r2SCAN+SOC gives Sc substituting for Cu in L10 AuCu (P4/mmm) (1 in 16) (remark: doubtful: it includes the strain energy of another functional's geometry) an energy of substitution of -1.6 eV.
DD-r2SCANH predicts that trigonal MgCdS2 (P3m1) has a theoretical largest energy gap near the Fermi level of 3.707 eV and a theoretical occupied-unoccupied gap of 3.707 eV.
DFT-PBEsol predicts that a (010)-oriented surface of monoclinic TlHfSe2Cl (P21/m) (11.3 Å film) has a conduction band minimum below the vacuum level of 4.0 eV.
DFT-r2SCAN gives tetragonal Ta5VMo4 (P4/mmm) a formation energy per atom of -0.2 eV per atom.
DFT-r2SCAN gives a (110)-oriented surface of tetragonal Ti2ZnAl (P4/mmm) (5.9 Å film) a DOS near EF (about ±0.2 eV) of 1.163 states/eV per atom.
DFT-HSE06 gives neutral V_Mo in rhombohedral WMoSe4 (R3m) (24-atom cell, from the pure elements) (remark: doubtful: it includes the strain energy of another functional's geometry) a ΔEf of 6.2 eV.
DFT-r2SCAN gives Sb_S in monoclinic Na2Al2SSe3 (C2) (1 in 6) an energy of substitution of 3.4 eV.
DFT-HSE06 predicts that P substituting for As in chalcopyrite CdSnAs2 (I-42d) (1 in 20) has a theoretical largest energy gap near the Fermi level of 0.298 eV and a theoretical occupied-unoccupied gap of 0.298 eV. As measured, undoped CdSnAs2 (chalcopyrite, I-42d) has a band gap of 0.26 eV (0 K).
DFT-r2SCAN gives a neutral Mo vacancy (site 2 of 2) in Hf2Mo4CN5 (C2) (36-atom cell, from the pure elements) a ΔEf of 0.9 eV.
HISS gives monoclinic MgLa2Y (C2/m) a DOS near EF (about ±0.2 eV) of 0.988 states/eV per atom.
DFT-HSE06 gives a (001)-oriented surface of monoclinic Sr2SnS3 (C2/c) (15.9 Å film) a theoretical electronic band gap of 2.6 eV.
CAM-B3LYP predicts that cubic Ni2GeO4 (Fd-3m) has a theoretical largest energy gap near the Fermi level of 7.096 eV, a theoretical occupied-unoccupied gap of 7.096 eV and a maximum site-projected spin moment of 1.739 μ_B. Experimentally, it has an ordered moment of 2.2 μB (spinel, for Ni, neutron diffraction).